[PBEsol] Co1 Mn1 Ni1 Pt1 (space group Pmmm), +1.5% biaxial strain parallel to (001): volume = 12 Å³/atom